Simulation summary

V6RhSi (Pm-3), As substituting for Si, 1 in 4 | MS0 | N(E) within ~0.4 eV of EF 1.036 states/eV per atom